Simulation summary

Calculations on the perfect screw dislocation in AlP [F-43m] (Burgers vector 1/2⟨110⟩, line along ⟨110⟩, core structure: shuffle set, in the middle of a six-membered ring, dipole array with cores 19 Å apart) with HSE06 on r2SCAN geometries (remark: not checked against measurements) yield a dislocation energy per unit length, including core and elastic contributions of 0.869 eV/Å.
With r2SCAN on PBEsol geometries, we obtain for the 1/2⟨110⟩ edge dislocation in Al [Fm-3m] (Burgers vector 1/2⟨110⟩, line along ⟨112⟩, glide plane (111), dipole array with cores 25 Å apart) (remark: not checked against measurements) a dislocation energy per unit length, including core and elastic contributions of 0.533 eV/Å.
With r²SCAN, we obtain for the perfect 60° dislocation in ZnSe [F-43m] (Burgers vector 1/2⟨110⟩, line along ⟨110⟩, glide plane (111), core structure: glide set, with a 5/7 ring and a single period, dipole array with cores 20 Å apart) (remark: not checked against measurements) a dislocation line energy (core + elastic), average of the Se and Zn cores of 0.921 eV/Å, a prelogarithmic energy factor of 0.316 eV/Å and a mean dislocation formation volume per unit length for the Se and Zn cores of 0.4 Å³/Å.
With HSE06 on r2SCAN geometries, we obtain for the perfect screw dislocation in GaAs [F-43m] (Burgers vector 1/2⟨110⟩, line along ⟨110⟩, core structure: shuffle set, in the middle of a six-membered ring, dipole array with cores 20 Å apart) (remark: not checked against measurements) a dislocation energy per unit length, including core and elastic contributions of 0.837 eV/Å.
With RPBE on PBEsol geometries, we obtain for the screw dislocation with Burgers vector 1/2⟨111⟩ in cubic tantalum metal [#229] (slip vector 1/2⟨111⟩, line sense along ⟨111⟩, arrayed dipoles with a core-to-core spacing of 25 Å) (remark: not checked against measurements) a dislocation energy per unit length, including core and elastic contributions of 0.579 eV/Å.
With HSE06 on r2SCAN geometries, we obtain for the pure-edge Lomer dislocation with b = a/2⟨110⟩ in cubic indium(III) arsenide [#216] (Burgers vector 1/2⟨110⟩, line along ⟨110⟩, glide plane (001), core structure: 5/7 ring, dipole array with cores 21 Å apart) (remark: not checked against measurements; the cell has little or no gap, so it may not be converged; an electronic state is unsure; the crystal between the cell's cores is strongly sheared) a dislocation line energy (core + elastic), average of the As and In cores of 0.857 eV/Å.
With r2SCAN on PBEsol geometries, we obtain for the 1/2⟨110⟩ dislocation of 60° character in cubic platinum [#225] (b ∥ ⟨110⟩ with b = 1/2⟨110⟩, ξ ∥ ⟨110⟩, (111) glide plane, periodic array of dipoles with cores spaced 22 Å) (remark: not checked against measurements) a dislocation energy per unit length, including core and elastic contributions of 0.727 eV/Å.
Calculations on the extrinsic Frank partial in cubic boron nitride [#216] (partial with b = 1/3⟨111⟩ bounding a (111) stacking fault, ξ ∥ ⟨110⟩, lowest-energy core of those found, dipole supercell with cores 12 Å apart) with dielectric-dependent r2SCAN hybrid on r2SCAN geometries (remark: not checked against measurements; the cell has little or no gap, so it may not be converged) yield a total energy per unit length of dislocation line, E_core + Eel + ESF, B/N core average of 4.147 eV/Å.